Simulation summary

formula & space group & case & method & remark & result \\
\hline
monoclinic ZrO$_{2}$ & P2$_{1}$/c & copper-on-zirconium substitution, spin-1 center in the +1 charge state, symmetry close to C1 & DD-PBE0 on HSE06 geometries & a lower, rearranged state exists & net spin magnetization summed over all Cu sites 0.01 electrons; net spin magnetization summed over all O sites 2.04 electrons; net spin magnetization summed over all Zr sites -0.05 electrons \\
wurtzite ZnO & P6$_{3}$mc & copper–vacancy complex (Cu$_{Zn}$–V$_{O}$), charge state +2, total spin 1/2, point group approx. Cs & r²SCAN on HSE06 geometries & - & net spin magnetization summed over all Cu sites 0.62 electrons; net spin magnetization summed over all O sites 0.35 electrons; net spin magnetization summed over all Zn sites 0.03 electrons \\